formula	symmetry	case	theory	remark	result
A15 SnV$_3$	-	Re-for-vanadium substitution, 1 in 24	r2SCAN	-	lattice constant a 4.934 Å; avg. dopant–NN distance (14 neighbors) 2.864 Å; ΔV$_{atom}$/V$_{atom}$ -0.056 %
ReGe5N6O3	P1	close pair	PBE0	-	calculated widest gap in the density of states around E$_F$ 2.409 eV; calculated E$_{LUMO}$ − E$_{HOMO}$ 2.409 eV
Hf4Ni3P8	P-4m2	Zr substituting for Hf (10-fold site), 25% Zr	rev-vdW-DF2	-	N(E) within ~0.4 eV of E$_F$ 0.416 states/eV per atom
Zr$_2$Se	P6$_3$/mmc	S-for-Se substitution, 1 in 8	LDA	-	N(E) within ~0.4 eV of E$_F$ 0.636 states/eV per atom
Y$_3$Te$_2$S$_2$(001) surface	C2/m	14.4 Å film	HSEsol	doubtful: it includes the strain energy of another functional's geometry	E$_{surf}$ 0.4 J m⁻²
SnPtLaLi	F-43m	Ir-for-Pt substitution, 1 in 8	HSE06	doubtful: it includes the strain energy of another functional's geometry	substitutional energy 1.5 eV
BiSb3Se6	P21/m	-	r2SCAN+SOC	-	calculated E$_{gap}$ 0.4 eV
CoBiAsO5	P-1	neutral Li interstitial, 32-atom cell	mBEEF	-	calculated widest gap in the density of states around E$_F$ 0.524 eV; calculated E$_{LUMO}$ − E$_{HOMO}$ 0.091 eV
Al$_3$Ga$_2$As$_2$Sb$_3$(11-20) surface	R3m	8.4 Å film	HSE12s	-	calculated minimum direct energy gap 1.770 eV
Al$_3$B$_5$N$_5$P$_3$	Cm	neutral native B interstitial, 32-atom cell, from the pure elements	PET-OMat-S (machine-learned potential)	doubtful: it includes the strain energy of another functional's geometry	formation energy 1.0 eV
ZnPbTe$_2$	P3m1	2D sheet, 2 layers	r2SCAN	-	hole effective mass (harmonic mean over directions) 0.855 mₑ
TcBa$_3$O$_6$	C2/m	-	MACE-MPA-0 (machine-learned potential)	without LO-TO splitting	top zone-centre optical mode 679 1/cm